First-principles data

DD-r²SCANH with spin-orbit coupling gives CsAu3S2 [P-3m1] a computed band gap Eg of 2.88 eV. PBE gives CaCr3O4 [Pm-3n] a computed band gap Eg of 0.26 eV. r²SCANh predicts that KAlS2 [I-4m2] has a computed band gap Eg of 3.68 eV. DD-r²SCANH with spin-orbit coupling gives Cs2AgAsCl6 [P4mm] a computed band gap Eg of 1.78 eV.